r²SCAN+rVV10 predicts that the ligand transfer Cl* + Sn(acac)2 → acac* + SnCl(acac), which hands acac to a top Ni atom (originally bonded to 5 Cl) on NiCl2(10-14) (1.44 nm² cell) has an equilibrium length of the newly formed O-Ni bond in the optimized product structure of 1.95 Å.